Calculations on GaPt6Cr (P4/mmm, No. 123) with DFT-r2SCAN yield a density of states at the Fermi level with spin-orbit coupling of 1.10 per eV per atom.
With DFT-r2SCAN, we obtain for Al2Au4TiSc (P4/mmm, No. 123) a bulk modulus B0 of 142 GPa.
With r²SCAN+rVV10, we obtain for PtLaSb (P3m1, No. 156) a 5d orbital population per La atom (occupied states) of 2.0, a mean energy of the filled lanthanum 5d states measured from the Fermi level of -2.75 eV, a 4f orbital population per La atom (occupied states) of 0.2, a mean energy of the filled lanthanum 4f states measured from the Fermi level of -1.90 eV, a 5d orbital population per Pt atom (occupied states) of 9.1 and a mean energy of the filled platinum 5d states measured from the Fermi level of -3.35 eV.
With r²SCAN shifted to the HSE06 gap, we obtain for CdNpMoO6 (P42nm) a static refractive index n(0) of 2.49, a high-frequency dielectric constant of 6.21, a real part of the complex refractive index at 589 nm of 3.13, a Δn (long-wavelength limit) of 0.057, a birefringence value (Δn) at λ = 589 nm of 0.163 and a direct optical absorption onset E_onset at 1 μm⁻¹ of 2.09 eV.
With DFT-HSE06, we obtain for IrSHSe (P3m1, No. 156) a calculated band gap Eg of 2.4 eV.
With DFT-HSE06, we obtain for Sn2LaBa3O9 (P-3m1, No. 164) a calculated Eg (one spin channel) of 4.56 eV.
Calculations on Cu2Ba3O4Cl2 (Pmma, No. 51) with r²SCAN+U yield a maximum spin moment within an atomic sphere of 0.60 μB and a relative energy of the lowest-lying non-altermagnetic spin structure (lowest altermagnet taken as zero) of -8.7 meV per magnetic atom.
Calculations on ZnPt3Sr2Ge4 (P-4m2, No. 115) with DFT-r2SCAN yield a reflectivity (450 nm) of 52 %, a reflectivity (550 nm) of 50 %, a reflectivity (633 nm) of 58 % and a reflectivity (650 nm) of 58 %.
Calculations on Sn2Ni4YLa (P-6m2, No. 187) with DFT-r2SCAN yield an ε2 at 0.5 eV excluding the intraband (Drude) term of 44, an ε2 at 0.75 eV excluding the intraband (Drude) term of 19, an ε2 at 1 eV excluding the intraband (Drude) term of 14, an ε2 at 1.25 eV excluding the intraband (Drude) term of 13, an ε2 at 1.5 eV excluding the intraband (Drude) term of 14 and an ε2 at 2 eV excluding the intraband (Drude) term of 13.
With DFT-r2SCAN, we obtain for SnV8Hf3 (P3m1, No. 156) a 5p orbital population per Sn atom (occupied states) of 3.2 and a mean energy of the filled tin 5p states measured from the Fermi level of -3.53 eV.
Calculations on Ba3LaIr2O9 (P63/mmc) with DFT-r2SCAN yield a TC of 38 K, a mean-field transition temperature TMF of 53 K, a θCW of 53 K and a spin wave (SW) bandwidth WSW of 90 meV.
With DFT-r2SCAN, we obtain for Zn5HfSc2 (I4/mmm, No. 139) a mean Sc spin magnetic moment including the spin polarization it induces of 0.27 μB.